Calculated properties

Ga dangling bond back-bonded to three As atoms near the Al2O3/In0.5Ga0.5As(110) interface, 0.8 Å into the In0.5Ga0.5As from interface 2, the lower (110) face of In0.5Ga0.5As against Al2O3, total charge +1, reaction: Ga-H + H in a bond of the channel → bare Ga + H2 by HISS (remark: one path at one site in one model; the bonds that change differ from those named; not checked against measurements) => initial-state energy relative to an isolated neutral dangling bond, gas-phase H2 and a hole at the valence-band maximum of In0.5Ga0.5As -1.25 eV, saddle-point energy referenced to the lone neutral dangling bond, a free H2 molecule and a hole at the In0.5Ga0.5As VBM -0.09 eV, energy of the final state with respect to the bare neutral dangling bond, a free H2 molecule and a hole at the In0.5Ga0.5As valence band maximum -1.43 eV